Simulation summary

| compound | space group | method | result |
|---|---|---|---|
| BaAl2Te4 | I4/m | r²SCAN+rVV10 shifted to the HSE06 gap | refractive index at long wavelengths 2.61; electronic permittivity 6.80; refractive index at 589 nm 2.85; birefringence at long wavelengths 0.128; birefringence at 589 nm 0.176; onset of direct absorption at 1 per μm 2.94 eV |
| K2P2S7Sm | C2 | r²SCAN+rVV10 shifted to the HSE06 gap | refractive index at long wavelengths 2.12; electronic permittivity 4.50; refractive index at 589 nm 2.20; birefringence at long wavelengths 0.122; birefringence at 589 nm 0.145; Abbe number 18 |
| C3H7KN8O4 | P-1 | r²SCAN+rVV10 shifted to the HSE06 gap | refractive index at long wavelengths 1.69; electronic permittivity 2.86; refractive index at 589 nm 1.73; birefringence at long wavelengths 0.392; birefringence at 589 nm 0.449; Abbe number 23 |
| CaNiO7P2 | P-1 | r²SCAN+U shifted to the HSE06 gap | refractive index at long wavelengths 1.69; electronic permittivity 2.85; refractive index at 589 nm 1.70; birefringence at long wavelengths 0.025; birefringence at 589 nm 0.027; Abbe number 69 |
| AsCoHf | F-43m | r²SCAN shifted to the HSE06 gap | refractive index at long wavelengths 3.90; electronic permittivity 15.2; refractive index at 589 nm 4.75; onset of direct absorption at 1 per μm 2.35 eV; computed onset above band gap 0.55 eV; onset of direct absorption at 10 per μm 2.40 eV |
| CaITeTl | R3m | r²SCAN shifted to the HSE06 gap + SOC | refractive index at long wavelengths 2.48; electronic permittivity 6.16; refractive index at 589 nm 2.74; birefringence at long wavelengths 0.045; birefringence at 589 nm 0.039; onset of direct absorption at 1 per μm 2.80 eV |
| F8H2PbSi | C2/m | r²SCAN shifted to the HSE06 gap + SOC | refractive index at long wavelengths 1.53; electronic permittivity 2.35; refractive index at 589 nm 1.55; birefringence at long wavelengths 0.080; birefringence at 589 nm 0.082; Abbe number 52 |
| C14H28CuN2O12S2 | P-1 | r²SCAN+rVV10 shifted to the HSE06 gap | refractive index at long wavelengths 1.61; electronic permittivity 2.59; refractive index at 589 nm 1.63; birefringence at long wavelengths 0.150; birefringence at 589 nm 0.163; Abbe number 43 |
| Cu2Ge3Te4 | C2/m | r²SCAN+rVV10 shifted to the HSE06 gap | refractive index at long wavelengths 5.87; electronic permittivity 34.5; refractive index at 589 nm 4.77; birefringence at long wavelengths 1.932; birefringence at 589 nm 1.585; onset of direct absorption at 1 per μm 0.97 eV |
| EuRuCdH6 | F-43m | r²SCAN shifted to the HSE06 gap | refractive index at long wavelengths 2.62; electronic permittivity 6.86; refractive index at 589 nm 3.13; onset of direct absorption at 1 per μm 1.77 eV; computed onset above band gap 0.02 eV; onset of direct absorption at 10 per μm 1.98 eV |
| Mg2P3Sr2 | C2/m | r²SCAN shifted to the HSE06 gap | refractive index at long wavelengths 2.72; electronic permittivity 7.41; refractive index at 589 nm 3.07; birefringence at long wavelengths 0.144; birefringence at 589 nm 0.289; onset of direct absorption at 1 per μm 1.37 eV |
| FPS2 | Pnna | r²SCAN+rVV10 shifted to the HSE06 gap | refractive index at long wavelengths 2.11; electronic permittivity 4.47; refractive index at 589 nm 2.20; birefringence at long wavelengths 0.650; birefringence at 589 nm 0.767; Abbe number 16 |